monoclinic BaCdSe4Ti in P21/m, #11 by r2SCAN (remark: doubtful) => m_e* 1.67 m_e
monoclinic CdClO2Sb in P21/m, #11 by PBEsol => m_e* 0.74 m_e
monoclinic Cd4SSeTe2 in Cm, #8 by PBEsol+D3(BJ) => m_e* 0.07 m_e
orthorhombic Ag3NaS2Se2Zr in Cmm2, #35 by r2SCAN => m_e* 0.32 m_e
monoclinic CuC4N2H4Cl2 in C2/m, #12 by r2SCAN+D3(BJ) (remark: doubtful) => m_e* 2.90 m_e
monoclinic As2Cs2In2O in C2/m, #12 by vdW-DF3-opt2 => m_e* 0.16 m_e
tetragonal Cl6PoRb2 in I4/m, #87 by r2SCAN => m_e* 0.75 m_e
orthorhombic At2Bi3LiO4 in Amm2, #38 by PBEsol => m_e* 0.34 m_e
rhombohedral Hg2MgS4Zn in R3m, #160 by r2SCAN => m_e* 0.12 m_e
monoclinic CdCl2OPb in P21/c, #14 by PBEsol => m_e* 0.74 m_e
rhombohedral F6FrRu in R-3m, #166 by r2SCAN+D3(BJ) (remark: doubtful) => m_e* 5.41 m_e
triclinic Al2As3Ga3InSb3 in P1, #1 by TASK => m_e* 0.15 m_e